Computed values

[r2SCAN+rVV10] CH4 on bare Ge(111)-(2×2) featuring adatoms and rest atoms, intact molecule, surface coverage 0.60 nm^-2 (remark: this method missed its lab check): adsorption energy (negative if bound) = -0.18 eV
[ωB97M-V//r2SCAN+rVV10] AlEt3 adsorbed on α-cristobalite SiO2(101) with 4.9 F per nm², intact molecule, surface coverage 0.61 nm^-2 (remark: not checked against measurements; counts from the monomer, though the vapour can be largely dimers): adsorption energy (negative if bound) = -0.71 eV